| Compound | Case | Theory | Remark | Gallium-71 quadrupolar coupling C_Q [MHz] | η (EFG) |
|---|---|---|---|---|---|
| InGaZnO4 in a low-density amorphous state at 4.75 g/cm³ | Ga atom (bonded to 4 O; 3.19 Å from the defect) at an O vacancy holding two H (charge 0; as two H on metals; the missing O was bonded to 2 In and 1 Ga; nearest metals Ga at 1.7 Å, In at 2.0 Å, In at 2.4 Å, Ga at 3.3 Å and Zn at 3.8 Å) | r²SCAN | such values missed their lab check; a learned potential made the glass | 11.6 | 0.75 |